In experiments on PtS2 (P-3m1), the density is 7.66 g/cm³ (hexagonal, powder). Calculations on 1T-PtS2 [P-3m1] with rev-vdW-DF2 yield a mass per unit volume of 7.86 g/cm3 and an E<sub>hull</sub> (compound itself excluded from the hull) of -103 meV per atom.